Pb3HfSnO7 (I4mm, No. 107) | GGA-PBEsol | atomic volume: 14.7 A^3/atom